DFT results

According to DFT (PBEsol), a neutral W-site vacancy (site 1 of 2) in W3Zr3N4 in C2 (30-atom supercell) has a DOS near EF (about ±0.4 eV) of 0.375 states/eV per atom.

According to DFT (PBEsol), ZrSc5Sb6 in C2/m has an enthalpy of formation of -0.94 eV per atom.